Formula & Symmetry & System & Functional & Remark & Result \\
\hline
zinc-blende AlAs & - & titanium interstitial, at the energy minimum of the migration path & hybrid DFT (HSE06) & not checked against measurements & relaxation volume (charge +1, Fermi level at the valence band top) 8.5 Å³; relaxation volume (charge +1, Fermi level at the conduction band bottom) 5.1 Å³ \\
hafnon (HfO$_4$Si) & - & pair made of boron substituting for silicon and phosphorus substituting for silicon, lowest-energy configuration for each charge state & hybrid DFT (HSE06) & the pair may not be bound; not checked against measurements & relaxation volume (charge -2, Fermi level at the valence band top) -0.7 Å³; relaxation volume (charge -2, Fermi level at the conduction band bottom) -8.6 Å³; slope of the formation energy with tensile biaxial strain in the (001) plane (charge -2, Fermi level at the valence band top) 48 meV/%; slope of the formation energy with tensile strain under uniaxial stress along [100] (charge -2, Fermi level at the valence band top, minimum over orientations) 21 meV/%; slope of the formation energy with tensile strain under uniaxial stress along [100] (charge -2, Fermi level at the valence band top, maximum over orientations) 25 meV/% \\
rhombohedral AlLaO$_3$ & R-3c, rhombohedral & pair made of calcium substituting for lanthanum and magnesium substituting for aluminum, lowest-energy configuration for each charge state & hybrid DFT (HSE06) & rough, as the host's stress is far from linear; the pair may not be bound; not checked against measurements & relaxation volume (charge -2, Fermi level at the valence band top) 6.2 Å³; relaxation volume (charge -2, Fermi level at the conduction band bottom) 9.1 Å³; slope of the formation energy with tensile biaxial strain in the (001) plane (charge -2, Fermi level at the valence band top) -123 meV/%; slope of the formation energy with tensile strain under uniaxial stress along [100] (charge -2, Fermi level at the valence band top) -27 meV/% \\
2H-AlN & - & pair made of sulfur substituting for nitrogen and a native nitrogen interstitial, lowest-energy configuration for each charge state & hybrid DFT (HSE06) & the pair may not be bound; not checked against measurements & relaxation volume (charge +1, Fermi level at the valence band top) 17.9 Å³; relaxation volume (charge +1, Fermi level at the conduction band bottom) 24.9 Å³; slope of the formation energy with tensile biaxial strain in the (001) plane (charge +1, Fermi level at the valence band top) -312 meV/%; slope of the formation energy with tensile strain under uniaxial stress along [100] (charge +1, Fermi level at the valence band top, minimum over orientations) -142 meV/%; slope of the formation energy with tensile strain under uniaxial stress along [100] (charge +1, Fermi level at the valence band top, maximum over orientations) -47 meV/% \\